Simulation summary

tetragonal K₂ZnCoF₆ (#123) | r2SCAN+U | net magnetic moment: 0.00 μB/atom
Gd3Ni13B2 (P6/mmm) | r2SCAN | log moment slope with log volume: 0.33 | hydrostatic bulk modulus: 166 GPa